Simulation summary

compound; space group; case; functional; remark; result
HfTiPd2Ni2Al2; Pmn21; -2% biaxial strain in the (001) plane; PBEsol; -; "DOS within ~0.4 eV of EF 0.680 states/eV per atom; energy difference ΔE with respect to the unstrained lattice 3.885 meV atom⁻¹; mean in-plane stress (negative in compression) -1.787 GPa"
MgCdSc₃Ag; I4/mmm, tetragonal; -1% biaxial strain in the (110) plane; r2SCAN; -; perpendicular strain ε⊥ along the (110) normal 1.102 %
Fe₂AgGa₃; P4/mmm, tetragonal; spins ferromagnetic; PBEsol; -; "unit cell dimension a 2.834 Å; c 9.805 Å; volumetric mass density 9.042 g cm⁻³; mean nearest-neighbour (NN) spacing 2.515 Å"
HfNbCS; P3̄m1, trigonal; -; MACE-MPA-0 (machine-learned potential); -; "vt (polycrystal) 3.438 km s⁻¹; θD^el 468.4 K"
BaTa₄S₆; P4/mmm, tetragonal; -; LAK; -; DOS within ~0.4 eV of EF 0.250 states/eV per atom
Ce₄Pt₃Au; Pmm2, orthorhombic; -; LDA; -; magnetization M 0.21 μB per atom
Hf₂Nb₂C₃; C2/m, monoclinic; -; r2SCAN; -; volume 13.4 Å^3/atom
ScTi₂AsO₆; R3, rhombohedral; -; PBEsol; -; "DOS within ~0.2 eV of EF 0.394 states/eV per atom; electron spin polarization in an energy window around EF 75.41 %; largest local magnetic moment (spin contribution) 0.933 Bohr magnetons"
MnCoGe; Pnma; -; r2SCAN; -; heat of formation -0.26 eV atom⁻¹
C₁₆H₁₆N₂S₄; P1̄, triclinic; at 2 GPa; r2SCAN+D3(BJ)-ATM; doubtful; hole effective mass (harmonic mean over directions) 3.752 m0
CaCuO₂; Cmmm, orthorhombic; +1.5% uniaxial strain along [001]; r2SCAN; -; "DOS within ~0.2 eV of EF 0.271 states/eV per atom; energy difference ΔE with respect to the unstrained lattice 1.554 meV atom⁻¹; uniaxial tensile stress (negative in compression) 2.828 GPa"
CTe₂; P4₂/mnm, tetragonal; at 2 GPa; HSE06+D3(BJ); -; theoretical electronic band gap 0.42 eV
MoW₂S₈; P3̄m1, trigonal; -; r2SCAN+D3(BJ); doubtful: it relaxed to a cell whose proportions differ from the given one's by over 8%; volume 23.2 Å^3/atom
Ti5NbCu6; Immm; -; vdW-DF3-opt2; -; DOS within ~0.4 eV of EF 1.016 states/eV per atom
BaIrGeO₆; P312, trigonal; -1% biaxial strain in the (0001) plane; r2SCAN; -; perpendicular strain ε⊥ along the (0001) normal 0.964 %
Ni₈B₃C; P422, tetragonal; +2.4% biaxial strain in the (110) plane; MS-B86bl; -; DOS within ~0.4 eV of EF 0.617 states/eV per atom